When a surface Ru atom (bonded to 6 Al and 4 Ru, and to C and Mg of the adsorbate; 0.2 Å above the adsorbate-free surface's top heavy atom; one of 2 alike) beside intact adsorbed MgCp2 on bare RuAl(110) (coverage 1.00 per nm²) is calculated with PBEsol ΔSCF on r²SCAN+rVV10 geometries (remark: its lab check passed, but had no case like this; partly dissociated, with a bond stretched by over 18%; at best metastable, as a reacted form is lower), the ΔE$_{B}$(Ru 3d5/2) relative to the substrate line is 0.13 eV.